Cu_6 on 2D hexagonal BN (monolayer), unreacted with the surface
functional: HSE06+D3(BJ)//r2SCAN+rVV10
remark: the same calculation in r2SCAN+rVV10 missed its lab check; the flat form isn't level
energy of the heaped or upright form less the flat-lying form: -0.09 eV

atomic O adsorbed on aminated monoclinic HfO2(001), with 3.8 bridging NH2 and 3.8 bridging OH per nm², coverage 0.95 per nm², reacted: NOH2 (with NH2 from the surface, on Hf)
functional: rev-vdW-DF2//r2SCAN+rVV10
remark: not checked against measurements; the surface is metastable, as it has a lower form; other products may be lower
reactive adsorption energy from the gas (negative if exothermic): -3.74 eV

Si36N22C28H54 model of a-SiCN:H at 39 at% H, reaction Si-H + HF → Si-F + H2 of one molecule with one Si-H bond, at one 1.49 Å bond picked as typical, with the attacked Si bonded to 1 H and 3 C, and the leaving H to 1 Si, at the transition state
functional: r2SCAN+rVV10
remark: the glass is a bond-switching model
imaginary wavenumber with the rest of the glass held still: 732 cm-1
distance from the attacked Si to the leaving H: 1.73 Å
distance from the attacked Si to the molecule's F: 2.19 Å
distance from the molecule's F to the transferred H: 1.17 Å
distance from the leaving H to the transferred H: 0.97 Å

one Ta atom on free-standing monolayer 1H-MoS2 with Re in place of one Mo
functional: rev-vdW-DF2 on r2SCAN+rVV10 geometries
remark: not checked against measurements
barrier to pass through the sheet from where it lands: 2.84 eV

clean Si(001)-2×1, band of the Si-H stretch of SiH2 bonded to Cl and Si (2 modes per cell) at the reacting site after the step SiH3Cl(g) → SiH2Cl* + H* (at the two atoms of one dimer (bare Si and bare Si)), 2.4 nm² cell
functional: GGA-PBEsol
remark: the product may have lower forms
harmonic wavenumber (intensity-weighted mean): 2137 cm-1

polar orthorhombic (Pca21) HfO2 with Ba on 3.12% of the cation sites and compensating vacancies on 1.56% of the O sites, (111) film at -2% biaxial strain, one quasi-random Hf31BaO63 cell
functional: r²SCAN
remark: not checked against measurements
mean static permittivity (at fixed strain): 20.9
static permittivity normal to the film (at fixed strain): 22.6
mean optical permittivity: 4.70
static permittivity along the long axis a (at fixed strain): 18.7
static permittivity along b (at fixed strain): 21.6
static permittivity along the polar axis c (at fixed strain): 22.3

Bi–Bi pair (neutral atoms, isolated), lowest electronic state found, head-on collision, by centre-of-mass energy
functional: scalar-relativistic MP2
remark: not checked against measurements
distance of closest approach (at 300 eV): 1.100 Å

TiO2/GeO2 superlattice (rutile phase, (110) stacking), 2 and 2 cation planes in turn, stress-free
functional: HSE06 on r2SCAN+rVV10 geometries
remark: not checked against measurements
energy relative to 0.5 rutile TiO2 + 0.5 rutile GeO2: 35.9 meV per formula unit

SiO2(101) (α-cristobalite) with a surface hydroxyl density of 4.9 nm⁻² in the form of single silanols, etch step (*CH2)(*O)2SiF + H(g) → (*O)2SiHF + *CH2• (H• breaking the Si-C back bond, from the Si side; CH2 in place of one of the site's O neighbours), 1.63 nm² cell
functional: r2SCAN+rVV10
Bader charge of the reacting Si atom at the transition state: 3.15 e
Bader charge of the reacting C atom at the transition state: -1.02 e
Bader charge of the reacting H atom at the transition state: -0.48 e

pristine (110) facet of W, ordered monolayer of the alkyne C20H38 (R-C≡CH → RCC* + ½ H2, R = octadecyl), 4.72 molecules per nm², 1 per cell
functional: rev-vdW-DF2
remark: not checked against measurements
reaction energy per molecule (from the uncoated surface and the gas, negative if favourable): -5.16 eV
reaction energy per area (from the uncoated surface and the gas, negative if favourable): -24.4 eV/nm²
work function of the uncoated surface: 5.07 eV

gaseous propionic acid (EtCOOH), O atom (bonded to C), isolated molecule
functional: r2SCAN ΔSCF on r2SCAN+rVV10 geometries
core-level O 1s binding energy (from the vacuum level, calibrated to one measured line): 538.06 eV
core-level O 1s binding-energy shift (relative to O bonded to 2 H in gaseous H2O): -1.84 eV
initial-state part of the O 1s shift (relative to O bonded to 2 H in gaseous H2O): -0.34 eV
final-state (screening) part of the O 1s shift (relative to O bonded to 2 H in gaseous H2O): -1.50 eV

Hf-O bond scission by aqueous HF2⁻ in HfF3-OSi(OH)3 (a model cluster for Hf silicate), 3 further explicit waters, etchant at 1 mol/L, a path on which the metal first binds the new group
functional: ωB97M-V/SMD//B3LYP-D4
remark: this method missed its lab check; the metal has fewer neighbors than in many solids, so may react far more easily than its film; the metal may hold too few waters; ωB97M-V's barriers on metals are below measured ones; forms with a further bridge, which can be much lower, were left out
Gibbs energy barrier at 25 °C (largest rise from the reactants or any minimum reached first): 40.2 kJ/mol
log10 of the Eyring rate per bond in s⁻¹ (25 °C, 1 mol/L of etchant): 5.8

dissociative electron ionisation of an isolated SnBr3 molecule into SnBr2⁺, atomic bromine and 2 outgoing electrons
functional: r2SCAN-D4//ωB97X-D3(BJ)
remark: not checked against measurements
thermochemical threshold energy at 0 K: 11.00 eV

InGaZnO4 (R3m) with Ta on 6.25% of the In sites (7.7×10²⁰ cm⁻³), crystal with Ga and Zn in separate layers, periodic array of neutral dopants, at the undoped r2SCAN lattice, no spin-orbit coupling
functional: LAK on r2SCAN geometries
remark: the same calculation in HSE06 missed its lab check
optical effective mass along c (undoped host with as many electrons in rigid bands): 0.604 m_e
optical effective mass perpendicular to c (undoped host with as many electrons in rigid bands): 0.456 m_e

adlayer of cod on Al/Ir-terminated IrAl(110), 1.79 nm² cell, cod: 1,5-cyclooctadiene
functional: rev-vdW-DF2
work function (0.6 per nm²): 4.41 eV
mean Bader charge per adsorbate (0.6 per nm²): -0.36 e
work function (1.1 per nm²): 3.85 eV
mean Bader charge per adsorbate (1.1 per nm²): -0.42 e
work function (1.7 per nm²): 3.69 eV
mean Bader charge per adsorbate (1.7 per nm²): -0.35 e

amorphous indium gallium oxide with an atomic In:Ga ratio of 1:2, O atom (bonded to 1 In and 2 Ga; 3.87 Å from the defect) at an O vacancy (charge +2; the missing O was bonded to 1 In and 2 Ga; nearest metals In at 1.9 Å, Ga at 2.0 Å, Ga at 2.1 Å, In at 3.3 Å and In at 3.4 Å)
functional: r²SCAN
remark: such values missed their lab check; a learned potential made the glass; includes a lasting rearrangement of the glass
quadrupole coupling C_Q of ¹⁷O: 5.76 MHz
field-gradient asymmetry η: 0.40

V_OH defect (one H inside an O vacancy) in a-In-Ga-Zn-O with In:Ga:Zn = 1:4:1
functional: HSE06
remark: a learned potential made the glass; not checked against measurements; leaves out levels buried in the valence band; some of its traps are shallow in r2SCAN, and may ionise in a larger cell
standard deviation over sites of the filled Kohn-Sham defect level (charge -1): 0.49 eV

amorphous In-Zn oxide (In:Zn = 5:1), O atom (bonded to 3 In and 1 Zn; 3.06 Å from the defect) at an O vacancy (charge +2; the missing O was bonded to 4 In; nearest metals In at 2.1 Å, In at 2.2 Å, In at 2.3 Å, In at 2.3 Å and In at 3.4 Å)
functional: HSE06 on r2SCAN geometries
remark: such values missed their lab check; a learned potential made the glass; includes a lasting rearrangement of the glass; the sign means little, as η is near 1
quadrupole coupling C_Q of ¹⁷O: -2.71 MHz

splitting of a free SCl3 molecule into neutral SCl2 and Cl fragments
functional: r2SCAN-D4//ωB97X-D3(BJ)
remark: not checked against measurements
bond dissociation energy at 0 K: 1.17 eV

the reaction [NiCl2]2(g) + 4 SiHCl3(g) → Ni2Si(s) + 3 SiCl4(g) + 4 HCl(g)
functional: rev-vdW-DF2
remark: this method missed its lab check, putting depositions too far uphill
electronic reaction energy: -3.40 eV
reaction free energy with each gas at 1 bar (200 °C): -4.05 eV
reaction free energy with each gas at 1 bar (300 °C): -4.17 eV
reaction free energy with each gas at 1 bar (400 °C): -4.30 eV

a shorted capacitor of tetragonal (P4mm) BaTiO3 (001) between Ag(001) electrodes, 17 cation planes thick, ending in TiO2, fcc Ag strained to fit the film, abrupt single-domain model, at the interface that the polarization points toward
functional: r2SCAN+rVV10
remark: not checked against measurements
distance from the film's outermost cations to the electrode's first plane: 2.50 Å
buckling of the electrode's first plane: 0.00 Å
Bader charge of the nearer half of the electrode: 1.04 e/nm²
mean Bader charge of the film's outermost O: -1.23 e
greatest height of the film's O beyond its outermost cations: 0.14 Å

gas-phase reaction Fe(EtCp)2 → Fe(EtCp) + EtCp
functional: ωB97M(2)//PBE0-D3(BJ)
remark: not checked against measurements; far from the other functionals; a ground state's spin is unsure
bond dissociation enthalpy at 298 K: 624.3 kJ/mol

elementary step *PF → *F + *P on the Ni/Si-terminated (111) surface of NiSi
functional: harmonic transition-state theory on optB88-vdW//rev-vdW-DF2
remark: the same calculation in rev-vdW-DF2 missed its lab check on barriers
log10 of the forward rate constant in s⁻¹ (200 °C): 8.8
log10 of the forward rate constant in s⁻¹ (300 °C): 9.4
log10 of the forward rate constant in s⁻¹ (400 °C): 9.9
log10 of the backward rate constant in s⁻¹ (300 °C, per site at unit coverages): -5.8

clean (110) surface of molybdenum, inhibitor layer of butanal (bound by butanal → C4H7O* + ½ H2), 1.54 nm² cell
functional: r2SCAN+rVV10
remark: this method missed its lab check on layers' densities and losses
reaction energy per added molecule (from 0 to 0.7 per nm²): -2.38 eV
reaction energy per added molecule (from 0.7 to 1.3 per nm²): -2.35 eV
reaction energy per added molecule (from 1.3 to 2 per nm²): -2.38 eV
reaction energy per added molecule (from 2 to 2.6 per nm²): -2.37 eV
reaction energy per added molecule (from 2.6 to 3.9 per nm²): -1.56 eV
reaction energy per added molecule (from 3.9 to 4.6 per nm²): -0.57 eV